First-principles data

formula & symmetry & method & result \\
\hline
RhNbO₄ & C2/m & r2SCAN shifted to the HSE06 gap & n (λ = 589 nm, E at 19° to a) 2.43; refractive index at 589 nm at 37° to the c axis 2.59; index of refraction for b-polarized light (589 nm) 3.11 \\
Al₃Si & Pm3̄m & r²SCAN & imaginary part of the interband dielectric function at 3 eV 8.8; imaginary part of the interband dielectric function at 5 eV 1.9 \\
LiPdO2 & P-1 & r²SCAN & effective mass of electrons at an angle of 10° to the normal of the (100) plane 1.4 m0; electron effective mass at 9° from the b axis 3.2 m0; electron effective mass at 13° from the c axis 5.2 m0 \\
K₂GeF₈ & C2/m & HSE & calculated E_g 5.81 eV \\
KYTe2 & R-3m & r2SCAN + SOC & SOC-induced valence-band spin splitting 0.00 meV; valence-band spin-splitting coefficient α 0.00 eV Å; conduction-band spin splitting 0.00 meV; CB spin-splitting coefficient α 0.00 eV Å \\
NaCaOF & P4/mmm & r²SCAN & d_NN(Ca–O) 2.35 angstrom; d_NN(Na–F) 2.35 angstrom \\
Y₂AuSn₂ & C2/m & r²SCAN & Y 4d projected DOS at the Fermi level (states/eV per Y atom) 1.02; Au 5d projected DOS at the Fermi level (states/eV per Au atom) 0.11; Sn 5s projected DOS at the Fermi level (states/eV per Sn atom) 0.026; Sn 5p projected DOS at the Fermi level (states/eV per Sn atom) 0.32 \\
Cs2KCdF5 & Immm & r²SCAN & r²SCAN bandgap excluding SOC 4.90 eV \\
Zr₂CuB₂ & Cmmm & r²SCAN & imaginary part of the interband dielectric function at 0.5 eV 41; imaginary part of the interband dielectric function at 0.75 eV 25; imaginary part of the interband dielectric function at 1 eV 19; imaginary part of the interband dielectric function at 1.25 eV 18; imaginary part of the interband dielectric function at 1.5 eV 15; imaginary part of the interband dielectric function at 2 eV 12 \\
barium pyroborate & P2₁/c & r²SCAN & stiffness coefficient c11 93.1 GPa; stiffness coefficient c12 61.8 GPa; stiffness coefficient c13 58.5 GPa; stiffness coefficient c22 130 GPa; stiffness coefficient c23 41.1 GPa; stiffness coefficient c33 87.9 GPa \\
NdMgNi4H7 & F-43m & r²SCAN & ω_p 1.89 eV; RMS Fermi velocity 1.81 ×10⁵ m/s; λ × ρ_0 26.4 ×10⁻¹⁶ Ω m² \\
NiZr₂Te₄ & Cm & r2SCAN+rVV10 & stiffness coefficient c44 46.0 GPa; stiffness coefficient c55 42.4 GPa; stiffness coefficient c66 24.7 GPa; stiffness coefficient c15 -5.6 GPa; stiffness coefficient c25 6.0 GPa; stiffness coefficient c35 -4.6 GPa \\